Calculated properties

Mo(CO)6 adsorbed on a full inhibitor layer of hexafluoroacetylacetone (enol) (bound by Hhfac → C5HO2F6* + ½ H2; 2.6 per nm²) on clean (110) facet of Mo (1.54 nm² cell) was studied in r²SCAN+rVV10, where its minimum O(molecule)–F(inhibitor) distance equals 2.86 Å, its height of the precursor Mo atom above the topmost heavy atom of the undisturbed layer equals 2.1 Å and its net Bader charge of the adsorbed molecule equals 0.02 e.

Within r²SCAN+rVV10, Hf0.5Zr0.5O2, tetragonal, S.G. P42/nmc, cation sites 6.25% Y and 6.25% Ta (clamped to the polar phase's (001) plane at 0% biaxial strain, in its own lowest orientation, one quasi-random Hf14Zr14Y2Ta2O64 cell) is found to have a calculated density of 8.224 g/cm³ and an effective polar vibrational mode frequency of 170 cm⁻¹.

the fcc Ir(111) / Ti-terminated C49 TiSi2(010) junction (listed from the bottom up, matched at 12:6 surface cells, strained by up to 2.1%, each crystal's close-packed rows turned from the last one's by 14°) was studied in PBEsol + Landauer transport (remark: the same calculation in r2SCAN missed its lab check on sharp joins of pure metals; an idealized interface; may not be converged), where its area-specific resistance equals 6.96 fΩ m², its average probability that an electron coming from the lower Ir is reflected equals 94.5 %, its mean R for electrons entering the interface from the upper TiSi2 equals 53.2 % and its Landauer conductance per unit cross-sectional area equals 0.1061 ×10¹⁵ S/m².

O on N's site next to a vacancy of N in wurtzite AlN (P63mc) (charge -1, spin 1/2, about Cs symmetry, nucleus: N with 4 Al at 1.86 to 1.91 Å, 3.46 Å from the atom with the most spin, mean of 2 alike) was studied in r²SCAN on HSE06 geometries, where its ¹⁴N NQCC equals 0.21 MHz and its Voronoi spin population of the atom equals 0.057 electrons.

the gas-phase dissociation Rh(MeCp)(C4H6) → Rh(C4H6) + MeCp (ligand: butadiene) was studied in r²SCAN-D4//ωB97X-D3(BJ) (remark: not checked against measurements), where its bond dissociation energy (BDE) at 0 K equals 4.36 eV.

Within r²SCAN + transition-state theory, interstitial hydrogen in amorphous InGaZnO4 quenched at 3 K/ps (168-atom sample no. 1) (remark: a learned potential made the glass; not checked against measurements) is found to have a ratio of proton to deuteron diffusion coefficients at 100 °C of 2.2, a ratio of proton to deuteron diffusion coefficients at 200 °C of 1.9, a ratio of proton to deuteron diffusion coefficients at 300 °C of 1.7 and a ratio of proton to deuteron diffusion coefficients at 400 °C of 1.6.

Within ωB97X-D3(BJ), gaseous RhMe2⁻ (singlet, anion of: dimethylrhodium) is found to have a Rh Hirshfeld charge of -0.26 e and a charge per CH3 ligand (Hirshfeld) of -0.37 e.

Within RPBE//r²SCAN+rVV10, the etch reaction CuI(s) + HNMe2(g) → Cu(NMe2)(g) + HI(g) of CuI(s) (F-43m) (remark: only r2SCAN+rVV10 has a lab check's verdict) is found to have a ΔE_overall per atom removed of 3.23 eV.

Within r²SCAN + Kubo-Greenwood on PBEsol geometries, H randomly substituted for C in WC (P-6m2) (2.9 per 100 lattice sites, or 6% of the C sites, atoms at rest, averaged over directions) (remark: not checked against measurements; the extrapolation to zero broadening is over 20% unsure) is found to have a residual resistivity ρ0 of 65.8 μΩ-cm and a residual resistivity per unit defect concentration of 22 μΩ cm per % of sites.

Within r2SCAN, an O atom (bonded to 3 Ga; 3.90 Å from the defect) at interstitial H (charge -1; as a hydroxyl; nearest metals Ga at 2.4 Å, Ga at 2.4 Å, Ga at 2.8 Å, Ga at 3.2 Å and Ga at 3.4 Å) in non-crystalline Ga2O3 (remark: such values missed their lab check; a learned potential made the glass; metals trap two of the electrons, and in HSE06 such forms are almost never as stable as charge +1; includes a lasting rearrangement of the glass) is found to have an oxygen-17 quadrupolar coupling C_Q of 5.03 MHz and an EFG asymmetry parameter η of 0.40.

An O atom (bonded to 1 Ga and 3 Zn at 1.90 to 2.22 Å) in amorphous oxide with a metal composition of In:Ga:Zn = 1:3:6 (defect-free, quenched sample 4) was studied in r²SCAN with semicore states (remark: such values missed their lab check; a learned potential made the glass), where its oxygen-17 quadrupolar coupling C_Q equals -2.68 MHz.

The complex formed by a Hf atom occupying an In lattice site and an In vacancy defect (Hf(In)–Vac(In)) in bixbyite In2O3 (in the lowest form on its migration path) was studied in r2SCAN (remark: not checked against measurements), where its algebraically smallest eigenvalue of Pij, the elastic dipole tensor, in the -2 charge state with EF at the valence-band edge (positive if the crystal expands) equals 1.4 eV, its intermediate principal value of the force dipole tensor (elastic dipole, positive for dilation of the crystal) in the -2 charge state, EF at the valence band top equals 3.0 eV and its maximum eigenvalue of the elastic dipole tensor Pij for q = -2 and EF = E_VBM (positive = expansive) equals 7.7 eV.

Within PBE0-D3(BJ)//ωB97X-D3(BJ), the reactant complex of the gas-phase abstraction Rh(Me-amd)(CO)2 + H → Rh(CH3NC(CH2)NCH3)(CO)2 + H2 (doublet; Me-amd: N,N'-dimethylacetamidinate) (remark: not checked against measurements) is found to have an enthalpy relative to the separated reactants at 298 K of -107.3 kJ mol⁻¹.

Within a collision-limit estimate on ωB97M-V//PBE0-D3(BJ), the gas-phase reaction Pb(OH)4 → Pb(OH)3 + OH (remark: not checked against measurements) is found to have a log10 of an upper bound on the high-pressure rate constant in s⁻¹ at 200 °C of -9.1, a log10 of an upper bound on the high-pressure rate constant in s⁻¹ at 300 °C of -4.4 and a log10 of an upper bound on the high-pressure rate constant in s⁻¹ at 400 °C of -1.1.

the gas-phase dissociative electron attachment e⁻ + GeHMe → GeH⁻ + CH3 was studied in CCSD(T)//ωB97X-D3(BJ) (remark: not checked against measurements), where its 0 K thermochemical threshold energy equals 1.52 eV.

the NH3 adsorption complex on clean Ta(110) (coverage 0.81 per nm², intact) was studied in r²SCAN+rVV10, where its shortest adsorbate–surface N–Ta distance equals 2.29 Å and its largest change in N-H bond length on adsorption equals 0.004 Å.